Task: estimate the r²SCAN+U result for Sr2NiSbO6 (C2/m).
Answer: D_calc 6.15 g/cc

Task: estimate the r²SCAN result for Mg3RhCu2In3 (P-62m).
Answer: 400–700 nm absorption cross section per volume of a sphere in water in the small-particle limit 13 μm²/μm³ and 700–1350 nm absorption cross section per volume of a sphere in water in the small-particle limit 2.9 μm²/μm³

Q: What does r²SCAN+rVV10 give for RbCu2IBr2 (P21/m)?
A: The average Bader volume of Rb is 28.3 Å^3, the average Bader volume of Cu is 13.9 Å^3, the average Bader volume of I is 42.0 Å^3 and the average Bader volume of Br is 35.7 Å^3.

Q: What does r²SCAN+rVV10 give for CrNb2S6 (C2/m)?
A: The elastic constant C46 is 24.6 GPa.

Task: estimate the r²SCAN result for YMnZn11 (C2/m) (remark: metallic, and in good metals electrons carry most of the heat).
Answer: ratio of bulk to shear moduli (K/G) 1.60, longitudinal wave velocity 4.84 km s⁻¹, transverse speed of sound 2.83 km s⁻¹, average elastic wave velocity v_m 3.14 km s⁻¹, Debye temperature 377 K and theoretical minimum κ_L 0.95 W/(m K)

Q: What does HSE06 give for Tl2MoSCl5 (I4mm)?
A: The largest absolute integrated magnetization in any Mo atomic sphere is 0.76 μ_B and the largest absolute integrated magnetization in any S atomic sphere is 0.15 μ_B.

Task: estimate the r²SCAN result for CoPt8 (I4/mmm).
Answer: magnetization M 0.48 μ_B/atom

Task: estimate the r²SCAN+rVV10 result for Rb3PuBr6 (P21/c).
Answer: Pu local moment 4.80 μ_B